{"formula": "ZrTaSn2S8", "sg": "P2/m", "case": "Sn_i^× defect, periodic cell with 24 atoms", "xc": "rVV10", "density of states within about 0.4 eV of the Fermi energy [states/eV per atom]": 0.346}
{"formula": "Y2NbIr3", "sg": "P6_3/mmc", "case": "Sc_Y defect, 1-in-12 replacement", "xc": "DFT (PBEsol)", "density of states within about 0.4 eV of the Fermi energy [states/eV per atom]": 0.684}
{"formula": "ScMnPb", "sg": "P4/nmm", "xc": "DFT (r2SCAN)", "density of states within about 0.4 eV of the Fermi energy [states/eV per atom]": 0.472, "spin polarisation of the electronic states near the Fermi level [%]": -40.97, "modulus of rigidity (Hill average) [GPa]": 43.83, "VRH-averaged elastic modulus E [GPa]": 109.2, "single-crystal elastic constant C11 [GPa]": 122.4, "single-crystal elastic constant C12 [GPa]": 59.06}
{"formula": "ScPt2Ag", "sg": "I4/mmm", "case": "Cu substituting for Ag, 1 in 8", "xc": "hybrid DFT (HSE06)", "density of states within about 0.4 eV of the Fermi energy [states/eV per atom]": 0.271}
{"formula": "CaMg5Sn6", "sg": "C2/m", "xc": "optPBE-vdW", "density of states within about 0.4 eV of the Fermi energy [states/eV per atom]": 0.431}
{"formula": "Ag3Al5", "sg": "P-4m2", "case": "Zn substituting for Ag (next to 4 Ag and 8 Al), 1 in 12", "xc": "DFT (PBEsol)", "remark": "doubtful", "density of states within about 0.4 eV of the Fermi energy [states/eV per atom]": 0.367}
{"formula": "Sc5Te3", "sg": "P63/mcm", "case": "Zr substituting for Sc (8-fold site), 10% Zr", "xc": "SOGGA", "density of states within about 0.4 eV of the Fermi energy [states/eV per atom]": 0.808}
{"formula": "Cs2HgF6", "sg": "Fm-3m", "xc": "DFT (LDA)", "density of states within about 0.4 eV of the Fermi energy [states/eV per atom]": 0.610}
{"formula": "monoclinic TaTe2", "sg": "C2/m", "case": "Sn_Te defect (site 1 of 3), doped with 5.56% tin", "xc": "HSE06+D3(BJ)", "density of states within about 0.4 eV of the Fermi energy [states/eV per atom]": 0.321}
{"formula": "Hf6Ta4Ga5Ge", "sg": "C2/m", "case": "near configuration", "xc": "N12", "density of states within about 0.4 eV of the Fermi energy [states/eV per atom]": 0.479}
{"formula": "Sc2RuZn4", "sg": "P4/nmm", "case": "Y_Sc defect (10-fold site), 1-in-8 replacement", "xc": "DFT (PBEsol)", "density of states within about 0.4 eV of the Fermi energy [states/eV per atom]": 0.308}
{"formula": "Ba3Cu2O6", "sg": "I4/mmm", "xc": "vdW-DF-cx", "density of states within about 0.4 eV of the Fermi energy [states/eV per atom]": 0.742}
{"formula": "TiRh4Al5", "sg": "P4/mmm", "case": "Vac_Al^× defect (site 2 of 3), periodic cell with 40 atoms", "xc": "DFT (PBEsol)", "density of states within about 0.4 eV of the Fermi energy [states/eV per atom]": 0.379}
{"formula": "ZrMn4In", "sg": "F-43m", "xc": "DFT (PBEsol)", "density of states within about 0.4 eV of the Fermi energy [states/eV per atom]": 1.269, "spin polarisation of the electronic states near the Fermi level [%]": 28.20, "largest single-site spin moment (m_max) [μ_B]": 0.583}
{"formula": "La3Cu2Zn7", "sg": "C2/m", "case": "Pd_Cu defect, 1-in-6 replacement", "xc": "hybrid DFT (HSE06)", "density of states within about 0.4 eV of the Fermi energy [states/eV per atom]": 0.512}
{"formula": "Sc5Ga3", "sg": "C2/m", "case": "Lu_Sc defect (site 3 of 4), 1-in-20 replacement", "xc": "r2SCAN+SOC", "density of states within about 0.4 eV of the Fermi energy [states/eV per atom]": 0.791}
{"formula": "GdMnSi", "sg": "P4/nmm", "xc": "PBEsol+SOC", "density of states within about 0.4 eV of the Fermi energy [states/eV per atom]": 0.864, "largest single-site spin moment (m_max) [μ_B]": 6.861, "maximum absolute local orbital moment [μ_B]": 0.024}
{"formula": "V3W", "sg": "Fm-3m", "case": "neutral vanadium-on-W antisite, periodic cell with 32 atoms", "xc": "DFT (LDA)", "remark": "doubtful: the average over energy may be far from the value at the Fermi level itself, and can even change the other way", "density of states within about 0.4 eV of the Fermi energy [states/eV per atom]": 1.394}
{"formula": "Zr4C3P", "sg": "R-3m", "case": "N_i^× defect, periodic cell with 32 atoms", "xc": "DFT (PBEsol)", "density of states within about 0.4 eV of the Fermi energy [states/eV per atom]": 0.198}
{"formula": "Sr2Ag4Zn3In", "sg": "C222", "case": "Hg_Zn defect (8-fold site), 1-in-9 replacement", "xc": "DFT (PBEsol)", "density of states within about 0.4 eV of the Fermi energy [states/eV per atom]": 0.475}
{"formula": "TaMo7", "sg": "P4/mmm", "case": "Vac_Mo^× defect (site 1 of 4), periodic cell with 32 atoms", "xc": "DFT (r2SCAN)", "density of states within about 0.4 eV of the Fermi energy [states/eV per atom]": 0.602}
{"formula": "Ti3InO", "sg": "Cmcm", "case": "Vac_Ti^× defect (15-fold site), periodic cell with 30 atoms", "xc": "hybrid DFT (HSE06)", "density of states within about 0.4 eV of the Fermi energy [states/eV per atom]": 0.430}
{"formula": "TiMo3N4", "sg": "P6_3/mmc", "case": "C_N defect (next to 6 Mo), doped with 12.5% carbon", "xc": "DFT (LDA)", "density of states within about 0.4 eV of the Fermi energy [states/eV per atom]": 0.417}
{"formula": "TaMoC2", "sg": "P-3m1", "xc": "hybrid DFT (HSE06)", "density of states within about 0.4 eV of the Fermi energy [states/eV per atom]": 0.441}
{"formula": "Nb8SnAu3C4", "sg": "Imm2", "xc": "DFT (r2SCAN)", "density of states within about 0.4 eV of the Fermi energy [states/eV per atom]": 0.440, "energy relative to the composition-weighted average of Nb2AuC and Nb2SnC in their P63/mmc forms [meV/atom]": -26.00}
{"formula": "La2RuIrP2O2", "sg": "P-4m2", "xc": "r2SCAN+rVV10", "density of states within about 0.4 eV of the Fermi energy [states/eV per atom]": 0.161}
{"formula": "YRuPdSi2", "sg": "I-4m2", "case": "Y_Ru^× defect, periodic cell with 25 atoms", "xc": "DFT (LDA)", "density of states within about 0.4 eV of the Fermi energy [states/eV per atom]": 0.389}
{"formula": "cubic TaC", "xc": "SG4", "density of states within about 0.4 eV of the Fermi energy [states/eV per atom]": 0.307}
{"formula": "Pt4SSe5Te2", "sg": "P1", "case": "Pt_Se^× defect (site 3 of 5), periodic cell with 24 atoms", "xc": "rVV10", "density of states within about 0.4 eV of the Fermi energy [states/eV per atom]": 0.291}
{"formula": "V15W", "sg": "Cmmm", "case": "Va_V^× defect (site 1 of 7), periodic cell with 32 atoms", "xc": "hybrid DFT (HSE06)", "density of states within about 0.4 eV of the Fermi energy [states/eV per atom]": 1.164}
{"formula": "LaYSbTe", "sg": "R3m", "case": "Bi_Sb defect, 1-in-7 replacement", "xc": "DFT (PBEsol)", "density of states within about 0.4 eV of the Fermi energy [states/eV per atom]": 0.446}
{"formula": "γ-Ti3O5", "sg": "C2/c", "xc": "HSE12s", "density of states within about 0.4 eV of the Fermi energy [states/eV per atom]": 0.106}